First-principles data

Within r²SCAN+U, calcium molybdenum oxide (#230) is found to have a bulk modulus of 54 GPa. When CaMoO4 (I41/a) is measured, the bulk modulus is 80.5 GPa (single crystal, 298 K, Reuss value from single-crystal elastic constants). Within DFT-r2SCAN, BeAl₄B₂O₁₀ (#7) is found to have a bulk modulus of 194 GPa. Within DFT-PBEsol, Nd₂YSbO₇ (#20) is found to have a bulk modulus of 140 GPa. silicon ditelluride (#146) was studied in r²SCAN+rVV10, where its bulk modulus equals 17 GPa. Ti₂RuIr₂Ge₂ (#160) was studied in DFT-r2SCAN, where its bulk modulus equals 217 GPa. CsCl-type MnNi was studied in DFT-r2SCAN, where its bulk modulus equals 152 GPa. NiPtCuIn (Pmmm) was studied in DFT-r2SCAN, where its bulk modulus equals 175 GPa. Within DFT-r2SCAN, HfZr₂Si₂ (#127) is found to have a bulk modulus of 142 GPa. SrMgCdP₂ (#11) was studied in DFT-PBEsol, where its bulk modulus equals 59 GPa. ScAu₂Ga (#63) was studied in DFT-r2SCAN, where its bulk modulus equals 116 GPa. Within DFT-r2SCAN, RbSc₃Hf₂N₆ (#164) is found to have a bulk modulus of 169 GPa. Within DFT-r2SCAN, barium titanium oxide (#194) is found to have a bulk modulus of 133 GPa. In experiments on BaTiO3 (tetragonal, P4mm), the bulk modulus is 177 GPa (polycrystal, 293 K, isotropic average from single-crystal data).